Task: estimate the r2SCAN result for Cu2Ti4O9 (C2/m).
Answer: net magnetic moment μ 0.00 μ_B/atom

Q: What does r2SCAN+rVV10 give for Li3PoF (Pm-3m)?
A: The net magnetic moment μ is 0.00 μ_B/atom.